First-principles data

silicon tetrafluoride (#217) by PBE+D3 => solid's zero-point energy above the free molecule's 1.9 kJ/mol, entropy of sublimation at 150 K and 1 bar 148 J/(K mol)